[DFT (PBEsol)] cuprite-type Ag2O, +2.4% shear strain between [001] and [110]: total energy per atom referenced to zero strain = -0.137 meV atom⁻¹, stress in shear = -0.079 GPa
[DFT (PBE)] chalcopyrite InCuTe2, +0.75% biaxial strain in the (110) plane: total energy per atom referenced to zero strain = 0.804 meV atom⁻¹, average of the two in-plane principal stresses (tension taken as positive) = 0.586 GPa
[PW91] ZnCd2Te3 in I-4m2, #119, -2% biaxial strain in the (001) plane: total energy per atom referenced to zero strain = 3.708 meV atom⁻¹, average of the two in-plane principal stresses (tension taken as positive) = -0.885 GPa
[MACE-MPA-0 (machine-learned potential)] NiPtFe in P3m1, #156, -0.8% biaxial strain in the (11-20) plane: total energy per atom referenced to zero strain = 1.784 meV atom⁻¹, average of the two in-plane principal stresses (tension taken as positive) = -2.693 GPa
[DFT (PBEsol)] rock-salt AgBr in Fm-3m, +1% biaxial strain in the (111) plane: total energy per atom referenced to zero strain = 0.497 meV atom⁻¹, average of the two in-plane principal stresses (tension taken as positive) = 0.350 GPa
[DFT (PBE)] HfNI, isolated sheet, +2% biaxial strain in its plane: total energy per atom referenced to zero strain = 10.49 meV atom⁻¹, average in-plane stress (tensile positive) = 4.008 N/m
[PET-OMAD-S (machine-learned potential)] Ti2W in I4/mmm, #139, -0.75% biaxial strain in the (001) plane: total energy per atom referenced to zero strain = 0.661 meV atom⁻¹, average of the two in-plane principal stresses (tension taken as positive) = -0.895 GPa
[rigid-ion Morse (force field)] ZnSiO3 in Imm2, #44, -2.4% biaxial strain in the (100) plane: total energy per atom referenced to zero strain = 12.89 meV atom⁻¹, average of the two in-plane principal stresses (tension taken as positive) = -9.904 GPa
[DFT (PBE)] Ag2S in Cmcm, #63, +2.4% biaxial strain in the (100) plane: total energy per atom referenced to zero strain = 2.659 meV atom⁻¹, average of the two in-plane principal stresses (tension taken as positive) = 0.699 GPa
[Tersoff (force field)] 15R-SiC in R3m, +1.5% biaxial strain in the (0001) plane, other dimensions held: total energy per atom referenced to zero strain = 8.519 meV atom⁻¹, average of the two in-plane principal stresses (tension taken as positive) = 8.523 GPa
[rigid-ion Morse (force field)] ZnMnO2 in P3m1, #156, -0.8% uniaxial strain along [1-100] (remark: not the ground state): total energy per atom referenced to zero strain = 0.186 meV atom⁻¹, σ_uniaxial (tensile > 0) = -0.587 GPa
[SevenNet-l3i5 (machine-learned potential)] CuNiCo in Imm2, #44, +2.4% shear strain between [010] and [100]: total energy per atom referenced to zero strain = 2.708 meV atom⁻¹, stress in shear = 3.311 GPa
[SevenNet-l3i5 (machine-learned potential)] Zn2Mg3O5 in C2/m, #12, +1.5% uniaxial strain along [001]: total energy per atom referenced to zero strain = 1.682 meV atom⁻¹, σ_uniaxial (tensile > 0) = 3.688 GPa
[PET-OMAD-S (machine-learned potential)] Sn2GeSi in P3m1, #156, +1% uniaxial strain along [0001]: total energy per atom referenced to zero strain = 0.709 meV atom⁻¹, σ_uniaxial (tensile > 0) = 0.806 GPa
[PET-OMAD-S (machine-learned potential)] CoCuTe4 in P21/c, +3% biaxial strain in the (001) plane, other dimensions held: total energy per atom referenced to zero strain = 18.57 meV atom⁻¹, average of the two in-plane principal stresses (tension taken as positive) = 4.195 GPa
[PET-MAD-S 1.6 (machine-learned potential)] In5S5Cl in P2_1/m, #11, +0.75% biaxial strain in the (001) plane: total energy per atom referenced to zero strain = 0.535 meV atom⁻¹, average of the two in-plane principal stresses (tension taken as positive) = 0.465 GPa
[DFT (PBE)] W, +2% biaxial strain in the (001) plane, other dimensions held (remark: doubtful): total energy per atom referenced to zero strain = 27.01 meV atom⁻¹
[DFT (PBE)] GeSi2O6 in C2, #5, +1.2% biaxial strain in the (010) plane: total energy per atom referenced to zero strain = 1.025 meV atom⁻¹, average of the two in-plane principal stresses (tension taken as positive) = 1.213 GPa
[SevenNet-0 (machine-learned potential)] SnZrPb2O6 in Pmm2, #25, -0.75% uniaxial strain along [100]: total energy per atom referenced to zero strain = 0.502 meV atom⁻¹, σ_uniaxial (tensile > 0) = -1.455 GPa
[SevenNet-0 (machine-learned potential)] RuTiSr2O6 in I4/m, #87, -3% biaxial strain in the (110) plane, other dimensions held: total energy per atom referenced to zero strain = 28.60 meV atom⁻¹, average of the two in-plane principal stresses (tension taken as positive) = -13.48 GPa
[PET-OMat-S (machine-learned potential)] Ni3Co4Mn in P-4m2, #115, +1.6% biaxial strain in the (100) plane: total energy per atom referenced to zero strain = 3.052 meV atom⁻¹, average of the two in-plane principal stresses (tension taken as positive) = 2.603 GPa
[PET-OMAD-S (machine-learned potential)] PdPtGe in Pm, +0.8% biaxial strain in the (010) plane: total energy per atom referenced to zero strain = 0.400 meV atom⁻¹, average of the two in-plane principal stresses (tension taken as positive) = 0.583 GPa
[SCC-DFTB (tight binding)] C in Fd-3m, #227, +3.6% biaxial strain in the (001) plane: total energy per atom referenced to zero strain = 54.17 meV atom⁻¹, average of the two in-plane principal stresses (tension taken as positive) = 40.01 GPa
[DFT (PBEsol)] perovskite AlTi3N, -0.75% biaxial strain in the (001) plane: total energy per atom referenced to zero strain = 0.739 meV atom⁻¹, average of the two in-plane principal stresses (tension taken as positive) = -1.282 GPa